According to DFT (r2SCAN), HfAlN (space group Pmn21) (remark: doubtful: it includes the strain energy of another functional's geometry) has an E<sub>f</sub> of -0.9 eV per atom.

According to DFT (PBEsol), HfMo<sub>4</sub>NbTa<sub>2</sub> (space group P4/mmm) has an E<sub>f</sub> of -0.1 eV per atom.